Simulation summary

- beta-Si3N4 (P63/m), N on Si's site, charge -2, spin 1/2, about C1 symmetry, nucleus: N with 1 N at 1.43 Å and 2 Si at 1.73 to 1.78 Å, 1.43 Å from the atom with the most spin: r2SCAN on HSE06 geometries (remark: in a test radical the isotropic part was over 25% off the all-electron value) isotropic part of the nitrogen-14 hyperfine tensor -0.22 MHz, dipolar hyperfine coupling T of ¹⁴N (A∥ = A_iso + 2T) 3.74 MHz